Simulation summary

1. As2Ga2InP (Imm2), (100) face, 8.1 Å film: HSE06@PBE ionization potential 5.37 eV
2. O6PbV2 (C2/m), isolated sheet, 1 layer: rev-vdW-DF2 ionization potential 7.72 eV